Simulation summary

Mo2S2SeTe, As substituting for S (site 2 of 2) in a sheet, 12.5% As by r²SCAN+rVV10 -> total spin magnetic moment of the cell 1 μ_B, maximum site-projected spin moment 0.187 μ_B
NbTi3N4 (Pm-3m), Fe replacing Ti (FeTi), on 1 of 12 sublattice sites by HISS (remark: doubtful) -> total spin magnetic moment of the cell 3.548 μ_B
SnCd2Pb2Se5 (C2/m), neutral Sn antisite on the Se site (SnSe) (next to 6 Pb), 30-atom simulation cell by r²SCAN+rVV10 (remark: doubtful: the moment doesn't fit the electron count, so bands are partly filled on this k-mesh) -> total spin magnetic moment of the cell 0.877 μ_B, maximum site-projected spin moment 0.084 μ_B
SeO2 (P2_12_12_1), Sb replacing Se (SbSe), on 1 of 8 sublattice sites by rVV10 -> total spin magnetic moment of the cell 1 μ_B, maximum site-projected spin moment 0.138 μ_B
MoY6O12 (R-3), Ti replacing Y (TiY), on 1 of 12 sublattice sites by PBEsol -> total spin magnetic moment of the cell 1 μ_B
FeRbSe2 (C2/c), neutral Se vacancy (VSe), 32-atom simulation cell by r2SCAN -> total spin magnetic moment of the cell 0.000 μ_B, maximum site-projected spin moment 3.450 μ_B
scheelite-type MoCaO4, Co replacing Ca (CoCa), dopant: Co, 25% by r2SCAN -> total spin magnetic moment of the cell 3 μ_B, maximum site-projected spin moment 2.641 μ_B
MgV2O6 (C2/m), Sc substituting for V, 1 in 6 by DD-r²SCANH (remark: doubtful: the run may have ended in a false, metastable or unconverged electronic or spin state) -> total spin magnetic moment of the cell 2 μ_B, maximum site-projected spin moment 0.975 μ_B
LiSr2SiO4F (P21/m), Pt substituting for Li, 1 in 4 by r2SCAN -> total spin magnetic moment of the cell 1 μ_B, maximum site-projected spin moment 0.544 μ_B
Ti2CuTe4 (I4_1/amd), Sn replacing Ti (SnTi), on 1 of 8 sublattice sites by HSE12s (remark: doubtful: the cells may be in different spin or electronic states, so their differences needn't come from the stated change) -> total spin magnetic moment of the cell 4.61 μ_B, maximum site-projected spin moment 0.989 μ_B
corundum-type Ga2O3, Nb replacing Ga (NbGa), on 1 of 16 sublattice sites by rev-vdW-DF2 (remark: doubtful: the moment doesn't fit the electron count, so bands are partly filled on this k-mesh) -> total spin magnetic moment of the cell 1.896 μ_B, maximum site-projected spin moment 1.327 μ_B
ordered Sc0.375Ga0.125Al0.5N (Cm), Sr replacing Sc (SrSc) (site 1 of 3), on 1 of 6 sublattice sites by r²SCAN+D3(BJ)-ATM -> total spin magnetic moment of the cell 1 μ_B, maximum site-projected spin moment 0.434 μ_B
MgLiH3 (R-3), Zn replacing Li (ZnLi), on 1 of 8 sublattice sites by WC (remark: doubtful) -> total spin magnetic moment of the cell 0.354 μ_B, maximum site-projected spin moment 0.092 μ_B
CdSrRb2As2 (P-4m2), Li replacing Cd (LiCd), on 1 of 4 sublattice sites by r²SCAN+D3(BJ) -> total spin magnetic moment of the cell 1 μ_B, maximum site-projected spin moment 0.135 μ_B
Al2Ni3Co (P4mm), Ga replacing Al (GaAl) (next to 4 Co and 4 Ni), on 1 of 8 sublattice sites by LDA (remark: doubtful) -> total spin magnetic moment of the cell 0.000 μ_B
Zn3Mg3Se4Te2 (P3m1), Sb replacing Te (SbTe) (site 1 of 2), on 1 of 6 sublattice sites by PBEsol (remark: doubtful: the moment doesn't fit the electron count, so bands are partly filled on this k-mesh) -> total spin magnetic moment of the cell 0.527 μ_B, maximum site-projected spin moment 0.101 μ_B